tetragonal tin diselenide (SnSe2) (space group I-42d), (110) slab, film thickness 22.3 Å
functional: HSE06@PBE
theoretical minimum vertical band gap: 1.963 eV
expt.: bulk SnSe2 (CdI2 type, P-3m1): smallest direct gap 1.97 eV (single crystal, 77 K, allowed direct transitions, optical absorption edge)